Computed values

Compound	Symmetry	System	Theory	Result
Mn5O8	C2/m	start: r²SCAN	DFT (r2SCAN)	r²SCAN bandgap before the G₀W₀ correction 0.82 eV
MgZn2S3	Cmc21	-	Boltzmann equation in r2SCAN	off-diagonal share of the lattice thermal conductivity at 300 K from r2SCAN Boltzmann transport 0.91 %; ratio of κ_L in the most conductive direction to that in the least conductive at 300 K (Boltzmann transport, r²SCAN) 1.17; r2SCAN BTE phonon thermal conductivity κ_ph in the direction of poorest heat conduction at 300 K 14.41 W/(m K); ⟨Γ/ω⟩ (phonon BTE, r2SCAN, 300 K) 1.34 %; κ_l,avg at T = 300 K (r²SCAN) 15.6 W/(m K)
HfFeGe	P-62m	(10-11) face	r2SCAN	electron work function 3.58 eV
CdGaAsS	Pmn2_1	-	r2SCAN+rVV10	net magnetization 0.00 μ_B/atom
Ba2CuTeO6	I4/mmm	temperature: 300, grain: 20	Boltzmann equation in the hybrid HSE06	mode-averaged relative phonon linewidth ⟨Γ/ω⟩ (HSE06 + BTE, 300 K) 3.16 %; ratio of coherences' conductivity κ_C to total lattice thermal conductivity at 300 K (Boltzmann equation, HSE06) 9.19 %
ordered TiGa1.5Al0.5	Cmmm	-	r2SCAN	average volume per atom 15.4 Å3/atom
Hf2TiO6	P2_1/c	-	r2SCAN0, of the electrons alone, at long wavelengths	index of refraction 2.116; linear birefringence 0.102
CrFe11Si4	R-3m	-	r2SCAN	average volume per atom 11.1 Å3/atom